| crystal | symmetry | system | method | E_coh [eV per atom] | lab value |
|---|---|---|---|---|---|
| FeSiO3 | Pbca | - | r²SCAN | 5.87 | - |
| alpha-MoSi2 | I4/mmm | - | r²SCAN | 5.45 | - |
| Bi2O2Se | I4/mmm | - | r2SCAN+rVV10 | 3.81 | - |
| KGaSnSe₄ | I222 | - | r²SCAN | 3.28 | - |
| α-SrSiO₃ | C2/c | - | r2SCAN+rVV10 | 6.37 | - |
| Ru2TiGe | Fm-3m | on the r2SCAN structure | RPA | 6.14 | - |
| Magnéli phase V₅O₉ | - | - | r²SCAN | 6.15 | - |
| B2 TiOs | - | - | r²SCAN | 7.17 | - |
| body-centered cubic Mo | - | - | r²SCAN | 5.63 | cohesive energy 157.3 kcal/mol (A2, heat of sublimation at 298 K) |
| CePO₄ | P2₁/c | - | r2SCAN+rVV10 | 6.50 | - |
| alpha-CdSO₄ | - | on the r2SCAN structure | diffusion Monte Carlo | 3.99 | - |
| BaPd(IO₃)₄ | P1 | - | r2SCAN+rVV10 | 3.38 | - |